DFT results

Formula	Space group	Method	Computed onset above band gap [eV]	Onset of direct absorption at 10 per μm [eV]	Direct absorption at 589 nm [per μm]	Efficiency of an ideal solar cell 0.5 μm thick by direct absorption [%]
Rb2KGaBi2	Ibam, No. 72	r2SCAN+rVV10 shifted to the HSE06 gap	0.16	1.32	29	17.4